formula & symmetry & case & method & remark & result \\
\hline
ZrO2(-111) (monoclinic, hydroxylated, bridging OH at 4.5 nm⁻²) & - & surface O atom (bonded to H and Zr, and to Hf of the adsorbate; 0.9 Å above the adsorbate-free surface's top heavy atom) beside intact adsorbed HfBr4, adsorption density 0.75 nm⁻² & r2SCAN on r2SCAN+rVV10 geometries & a bond of the surface opens & Bader atomic charge q(O) in the electronic ground state -1.31 e; Bader charge on O in the core-hole state, including the charge of the hole -0.85 e \\
A-La2O3 & - & Hf–H defect pair (Hf_La–H_i), charge 0, on the O site with 4 La at 2.37 to 2.45 Å, atom: O with 4 La at 2.31 to 2.59 Å and 3 O at 2.86 to 2.87 Å, part of the defect & DFT (r2SCAN) & - & ground-state q_Bader(O) -1.36 e \\
monoclinic HfO2 & P21/c & Mg on Hf's site next to Y on Hf's site, charge -1 & DFT (r2SCAN) & - & Bader charge on a single O atom at 1.4 Å from the defect centre -1.39 e; Bader charge on a single O atom at 1.7 Å from the defect centre -0.75 e; Bader charge on a single O atom at 2.5 Å from the defect centre -1.32 e; Bader charge on a single O atom at 2.7 Å from the defect centre -1.38 e; partial charge q from Bader analysis of one O atom 2.9 Å away from the defect center, the lower in signed value of 2 types there -1.36 e; Bader charge of one O atom 2.9 Å from the defect center (higher value of the 2 types at that distance) -0.77 e \\